Simulation summary

bismuth manganese vanadium oxide BiMnVO5 (P-1, triclinic); r2SCAN+U; ρ: 5.80 g/cc; energy relative to the most stable decomposition products: -20 meV per atom